formula & space group & theory & density [g/cm³] & mean distance to the nearest neighbour [Å] & lattice constant a [Å] & mean distance from the Cu site to its 4 nearest neighbours [Å] \\
\hline
Ni$_{3}$CuS$_{4}$ & P$\bar{4}$3m & GGA-PBEsol & 4.920 & 2.208 & 4.989 & 2.269 \\